[r2SCAN] amorphous Si42Al38Y20 oxide (remark: a learned potential made the glass): formation energy = -3.164 eV per atom
[r²SCAN+D3] a-Se₀.₄₈Ge₀.₃₃Si₀.₁₉ (remark: a learned potential made the glass): formation energy = -0.150 eV per atom
[r²SCAN+rVV10] a-S₀.₃₆Sb₀.₃₅As₀.₂₉ (remark: a learned potential made the glass; this method failed its lab check; its conductivities tend to be low): Allen–Feldman thermal conductivity κAF at T = 600 K = 0.170 W/(m·K)
[r²SCAN+rVV10] amorphous Al80Mg15Si5 oxide (remark: a learned potential made the glass): optical dielectric constant = 2.76, static relative permittivity = 9.07
[r²SCAN+rVV10] a-InZnSnOx (In:Zn:Sn = 36:36:28) (remark: a learned potential made the glass): mass density (ρ) = 6.39 g/cc
[r²SCAN with HSE06's shift] a-Ga₀.₆₁In₀.₁₅Zn₀.₁₃Si₀.₁₁O₁.₄₉ (remark: a learned potential made the glass): refractive index at a wavelength of 633 nm = 1.874
[r²SCAN+rVV10] a-SnInZnOx (Sn:In:Zn = 52:38:10) (remark: a learned potential made the glass; this method failed its lab check; its conductivities tend to be low): Allen–Feldman thermal conductivity κAF at T = 100 K = 0.449 W/(m·K), Allen–Feldman thermal conductivity κAF at T = 150 K = 0.594 W/(m·K), Allen–Feldman thermal conductivity κAF at T = 200 K = 0.694 W/(m·K), Allen–Feldman thermal conductivity κAF at T = 250 K = 0.764 W/(m·K), Allen–Feldman thermal conductivity κAF at T = 400 K = 0.873 W/(m·K), Allen–Feldman thermal conductivity κAF at T = 500 K = 0.905 W/(m·K)
[r²SCAN+rVV10] a-Si₀.₅₁Ti₀.₂₅La₀.₁₈Zr₀.₀₆O₁.₉₁ (remark: a learned potential made the glass): harmonic vibrational heat capacity per unit mass at 100 K = 0.219 J/(g K), harmonic vibrational heat capacity per unit mass at 150 K = 0.334 J/(g K), harmonic vibrational heat capacity per unit mass at 200 K = 0.426 J/(g K), harmonic vibrational heat capacity per unit mass at 250 K = 0.499 J/(g K), harmonic vibrational heat capacity per unit mass at 300 K = 0.558 J/(g K), harmonic vibrational heat capacity per unit mass at 400 K = 0.641 J/(g K)
[r²SCAN with HSE06's shift] amorphous Ge40Si28Se32 (remark: a learned potential made the glass; this method failed a lab check: Tauc gap, between like materials): calculated Tauc gap = 0.927 eV
[r²SCAN+rVV10] a-O-La (40 at.% La, balance O) (remark: a learned potential made the glass): mass density (ρ) = 6.17 g/cc
[r²SCAN+rVV10] a-Te₀.₅₈Ge₀.₃₃As₀.₀₉ (remark: a learned potential made the glass; this method failed its lab check; its conductivities tend to be low): Allen–Feldman thermal conductivity κAF at T = 100 K = 0.135 W/(m·K), Allen–Feldman thermal conductivity κAF at T = 150 K = 0.140 W/(m·K), Allen–Feldman thermal conductivity κAF at T = 200 K = 0.142 W/(m·K), Allen–Feldman thermal conductivity κAF at T = 250 K = 0.143 W/(m·K), Allen–Feldman thermal conductivity κAF at T = 400 K = 0.144 W/(m·K), Allen–Feldman thermal conductivity κAF at T = 500 K = 0.145 W/(m·K)
[r²SCAN+rVV10] a-Si₄N (2.373 g/cm3) (remark: a learned potential made the glass; this method failed its lab check; its conductivities tend to be low): Allen-Feldman thermal conductivity at 300 K = 0.767 W/(m·K), α(300 K) = 0.444 mm²/s
[r²SCAN+rVV10] amorphous zirconium hafnium oxide (Zr₀.₈₉Hf₀.₁₁O₂) (remark: a learned potential made the glass): mass density (ρ) = 5.93 g/cc
[r2SCAN] a-Si₀.₈₁P₀.₁₉O₂.₁ (remark: a learned potential made the glass): static relative permittivity = 4.049
[r²SCAN+rVV10] an amorphous solid of 3.9% Ag, 33.6% Sb, 62.5% Te by atoms (remark: a learned potential made the glass): harmonic vibrational heat capacity per unit mass at 100 K = 0.170 J/(g K), harmonic vibrational heat capacity per unit mass at 150 K = 0.185 J/(g K), harmonic vibrational heat capacity per unit mass at 200 K = 0.191 J/(g K), harmonic vibrational heat capacity per unit mass at 250 K = 0.194 J/(g K), harmonic vibrational heat capacity per unit mass at 300 K = 0.196 J/(g K), harmonic vibrational heat capacity per unit mass at 400 K = 0.197 J/(g K)
[r²SCAN+rVV10] amorphous In51Si26Sn23 oxide (remark: a learned potential made the glass): minimum thermal conductivity at 300 K (Cahill-Pohl model) = 0.92 W/(m·K), Cahill–Pohl κ_min in the high-temperature limit = 1.0 W/(m·K), speed of sound (longitudinal) = 4.96 km s⁻¹, transverse sound velocity = 2.61 km s⁻¹
[HSE06] a-Si₃N₄, P-for-N substitution (remark: this method failed its lab check in oxides; a learned potential made the glass): site-to-site standard deviation of the ε(+1/0) transition level relative to the valence band maximum = 0.59 eV
[r²SCAN+rVV10] a-Hf₀.₅₈Ta₀.₃Si₀.₁₂O₂.₁₅ (remark: a learned potential made the glass): harmonic vibrational heat capacity per unit mass at 500 K = 0.350 J/(g K), harmonic vibrational heat capacity per unit mass at 600 K = 0.364 J/(g K)
[r²SCAN+rVV10] amorphous Bi61Al32Ta7 oxide (remark: a learned potential made the glass; this method failed its lab check; its conductivities tend to be low): Allen–Feldman thermal conductivity κAF at T = 100 K = 0.290 W/(m·K), Allen–Feldman thermal conductivity κAF at T = 150 K = 0.390 W/(m·K), Allen–Feldman thermal conductivity κAF at T = 200 K = 0.463 W/(m·K), Allen–Feldman thermal conductivity κAF at T = 250 K = 0.514 W/(m·K), Allen–Feldman thermal conductivity κAF at T = 400 K = 0.596 W/(m·K), Allen–Feldman thermal conductivity κAF at T = 500 K = 0.621 W/(m·K)
[r²SCAN with HSE06's shift] a-B₀.₆₅N₀.₃₅ (2.160 g/cm3) (remark: a learned potential made the glass; this method failed a lab check: refractive index): refractive index at a wavelength of 633 nm = 2.603
[r²SCAN+rVV10] a-Zr₀.₅₅Ta₀.₃₁Nb₀.₀₇Ti₀.₀₇O₂.₁₉ (remark: a learned potential made the glass; this method failed its lab check; its conductivities tend to be low): Allen–Feldman thermal conductivity κAF at T = 600 K = 1.06 W/(m·K)
[a learned potential] a-La₀.₅₁Al₀.₂₆Si₀.₁₄Ta₀.₀₉O₁.₆₆: mass density (ρ) = 5.330 g/cc, atomic number density = 68.490 atoms/nm³, average cation coordination number = 5.888
[r²SCAN+rVV10] a-In₀.₈₃Si₀.₁₇O₁.₅₈ (remark: a learned potential made the glass): harmonic vibrational heat capacity per unit mass at 100 K = 0.174 J/(g K), harmonic vibrational heat capacity per unit mass at 150 K = 0.251 J/(g K), harmonic vibrational heat capacity per unit mass at 200 K = 0.311 J/(g K), harmonic vibrational heat capacity per unit mass at 250 K = 0.355 J/(g K), harmonic vibrational heat capacity per unit mass at 300 K = 0.388 J/(g K), harmonic vibrational heat capacity per unit mass at 400 K = 0.431 J/(g K)
[r²SCAN+rVV10] a-Te₀.₅₆Se₀.₂₇Si₀.₁₇ (remark: a learned potential made the glass): mass density (ρ) = 4.685 g/cc, elastic modulus = 16.374 GPa, mean coordination number ⟨r⟩ = 2.423, mean nearest-neighbour bond distance = 2.548 Å, formation energy = -0.083 eV per atom